Calculated properties

Q: What does HSE give for LaY4Au in P4/mmm (remark: doubtful: it relaxed to a cell whose proportions differ from the given one's by over 8%)?
A: The c33 is 60.29 GPa, the c44 is 29.29 GPa, the isotropic Poisson ratio (VRH) is 0.280, the aggregate compressional wave velocity VP is 3.451 km s⁻¹, the polycrystalline shear wave velocity is 1.909 km s⁻¹ and the θD^el is 200.6 K.

Task: estimate the DFT-LDA result for GaAlAsSb in P3m1.
Answer: average volume per atom 25.0 Å³ per atom

Task: estimate the r²SCAN result for orthorhombic Ge8SiC in Imm2, orthorhombic (-1.2% (001) biaxial strain).
Answer: average volume per atom 19.8 Å³ per atom

Q: What does PBEsol+DMFT give for marcasite-type ruthenium diarsenide (uniaxially strained by +2% along [001])?
A: The maximum PM-phase persistent d-shell moment is 0.069 Bohr magnetons and the max. d-shell μ_inst is 1.427 Bohr magnetons.